Simulation summary

Compound  Case  Method  Remark  Adsorption energy (negative if bound) [eV]
Mo(PhMe)2 adsorbed on Mo(110) precovered with 9.1 O per nm²  slab area 1.75 × 10⁻¹⁴ cm² per cell  rev-vdW-DF2  this method missed its lab check on clean surfaces; includes a transfer of charge that depends on the cell, and is probably overstated  -1.63